At the DFT (r2SCAN) level, Ti on Nb's site in Nb (Im-3m) (remark: the same calculation in PBEsol missed its lab check) shows an isotropic principal value of the elastic dipole (positive if it expands the crystal) of -1.1 eV. At the PBE0-D3(BJ)//ωB97X-D3(BJ) level, the gas-phase dissociative ionization e⁻ + Nb(NtBu)(OH)2 → Nb(OH)2 + NtBu⁺ (rearranged) + 2 e⁻ (remark: not checked against measurements) shows a thermochemical threshold energy at 0 K of 10.92 eV. According to TASK on r²SCAN+rVV10 geometries, a short-circuited Pt(001)/BaTiO3(001)/Pt(001) capacitor with a tetragonal P4mm film (17 cation planes thick, ending in BaO, fcc Pt strained to fit the film, abrupt single-domain model) (remark: the same calculation in r2SCAN+rVV10 missed its lab check; includes any change in the interface's bonding) has a change in the electron barrier on polarization switching (pointing away from the electrode minus toward it) of -0.51 eV. At the transition-state theory on r²SCAN+rVV10 level, dichlorobis(cyclopentadienyl)hafnium adsorbed on a full inhibitor layer of acetic acid (bound by AcOH + NH2* → C2H3O2* + NH3; 4.3 per nm²) on a-Si3N4 with 4.3 NH2/nm² and 4.3 NH/nm² (surface cell area 1.16 nm²) (remark: not checked against measurements; one patch of a glass that a learned potential made; the slab has a lower form; with estimated vibrations) shows a Arrhenius activation energy of molecular desorption (250 °C) of 0.81 eV, a log10 of the prefactor of molecular desorption in s⁻¹ (250 °C) of 17.6, a log10 of the rate constant of molecular desorption in s⁻¹ (150 °C) of 8.0, a log10 of the rate constant of molecular desorption in s⁻¹ (250 °C) of 9.9 and a log10 of the rate constant of molecular desorption in s⁻¹ (350 °C) of 11.1. According to DFT (r2SCAN), an O atom (of a hydroxyl; neighbours Zn at 1.92 Å (which has 4 O), Zn at 2.01 Å (4 O), In at 2.45 Å (6 O); H at 0.988 Å; 0.99 Å from the defect) at interstitial H (charge +1; as a hydroxyl; nearest metals Zn at 2.3 Å, Zn at 2.5 Å, Ga at 2.5 Å, In at 2.9 Å and Ga at 3.0 Å) in amorphous phase of In-Ga-Zn-O with 1:1:2 cation stoichiometry (remark: not checked against measurements; a learned potential made the glass; without the cell's charged background, about 0.2 eV higher per unit of positive charge; with the core hole its sign may differ) has an initial-state O 1s binding-energy shift (relative to its element's mean in the defect-free film) of 0.48 eV and an initial-state O 1s binding-energy shift (relative to the same atom without the defect) of 0.83 eV. At the HSE06-D3(BJ) level, the band of the Al-N stretch of NH2 bonded to Al (mixed with the motion of the slab's own bonds; one mode per cell) at the reacting site after the step N-H* + HfCl4 → N-HfCl3* + HCl on (10-10) surface of AlN with one NH2 group bonded to each outermost aluminum and one hydrogen atom to each outermost nitrogen (0.9 nm² surface cell) (remark: not checked against measurements; the product may have lower forms) shows an infrared intensity (per cell, field normal to the surface) of 23 km/mol. According to r²SCAN+rVV10, Ca-doped wurtzite ZnO with Ca on 41.7% of cation sites (fully relaxed, single Zn28Ca20O48 SQS) has a volume per cation site of 27.07 Å³, a c/a ratio of 1.443 and a mean internal parameter u of 0.4183. According to DFT (r2SCAN), a Zn atom (neighbours O at 1.87, 1.91, 1.96 and 2.12 Å; nearest metal In at 3.01 Å; 2.76 Å from the defect) at interstitial H (charge +1; as a hydroxyl; nearest metals In at 2.5 Å, In at 2.6 Å, Zn at 2.8 Å, In at 3.1 Å and Ga at 3.3 Å) in amorphous In-Ga-Zn oxide (In:Ga:Zn = 10:1:1) (remark: such values missed their lab check; a learned potential made the glass; the sign means little, as η is near 1) has a quadrupole coupling C_Q of ⁶⁷Zn of 25.2 MHz and a field-gradient asymmetry η of 0.93. According to HSE06 ΔSCF on r²SCAN geometries, an In atom (neighbours O at 2.09, 2.09, 2.12, 2.13 and 2.29 Å; nearest metal Zn at 3.00 Å) in amorphous InGaZnO4 with a low mass density of 5.53 g cm⁻³ (melt-quench model no. 1, without defects) (remark: not checked against measurements; a learned potential made the glass) has a core-level In 3d binding-energy shift (relative to its element's mean in the defect-free film) of 0.19 eV. According to transition-state theory on optB88-vdW//r²SCAN+rVV10, the reaction Hf(NMe2)4 → C8H23HfN4* + H* (by C-H scission; Hf(NMe2)4 = tetrakis(dimethylamido)hafnium) at a full inhibitor layer of butylphosphonic acid (bound by BuPO3H2 → PC4H10O3* + ½ H2; 5.9 per nm²) on bare molybdenum(110) (10 Pa gas pressure, 1.54 nm² cell) (remark: not checked against measurements; a surface atom is drawn up, over an unknown barrier; from a constrained structure, not a true saddle; its electronic state is in doubt; the final products' energy is unknown; the inhibitors move aside, over an unknown barrier; with estimated vibrations) has a log10 of the net rate per site in s⁻¹, ignoring competing reactions (150 °C) of -114.1, a log10 of the net rate per site in s⁻¹, ignoring competing reactions (250 °C) of -93.5 and a log10 of the net rate per site in s⁻¹, ignoring competing reactions (350 °C) of -79.4. At the r²SCAN-D4//PBE0-D3(BJ) level, the gas-phase reaction Y(NHMe)3 → YH(NHMe)2 + HN=CH2 (remark: not checked against measurements; the saddle lies below the separated products) shows an activation enthalpy at 298 K (one step) of 114.9 kJ/mol. At the rev-vdW-DF2//r²SCAN+rVV10 level, AlCl3 adsorbed on bare monoclinic HfO2(-111) (coverage 0.76 per nm², intact) (remark: not checked against measurements) shows an adsorption energy (against half a free Al2Cl6 molecule) of -2.52 eV. According to HSE06-D3(BJ)//r²SCAN+rVV10, the reaction SiH3* + H* → SiH2* + H2(g) (elimination from an adsorbed fragment; the group's H leaves with the other site's H) at the two atoms of one dimer (Ge-SiH3 and Ge-H) on Ge(001)-(2×1) with all other surface sites capped by H (2.56 nm² supercell) (remark: not checked against measurements; a spin crossing wasn't calculated) has an activation barrier of 2.44 eV and an overall barrier (largest rise from any state to a later one, desorption included) of 2.44 eV. According to r²SCAN+rVV10, the reaction O-H* + O-SiH2(NEt2)* → (O)2SiH2* + HNEt2 (later ligand exchange; following O-H* + SiH2(NEt2)2 → O-SiH2(NEt2)* + HNEt2; the grafted Si is bonded to one O of the surface) on hydroxylated α-Al2O3 substrate, (0001) face, bridging OH site density 15.3 nm⁻² (1.37 nm² supercell) (remark: not checked against measurements) has a reaction energy (to the separated products, at the best site found) of 0.53 eV and a reaction energy (to the adsorbed products, before desorption) of 0.49 eV. At the rev-vdW-DF2 level, an adlayer of atomic H on Si-terminated CoSi2(111) (1.12 nm² cell) (remark: not checked against measurements) shows a mean formation energy per adsorbate (21.5 per nm², against H2(g)) of -0.09 eV and a mean formation energy per adsorbate (23.3 per nm², against H2(g)) of -0.03 eV. According to hybrid DFT (HSE06), free-standing 2H-WSe2 monolayer with Na at the W site (remark: such sites, shapes and spins missed their lab check) has a distance from the Na atom to its nearest neighbour, Se (charge -1) of 2.70 Å, a Bader charge of the Na atom (charge -1) of 0.81 e, a distance from the Na atom to its nearest neighbour, Se (charge -2) of 2.69 Å and a Bader charge of the Na atom (charge -2) of 0.81 e.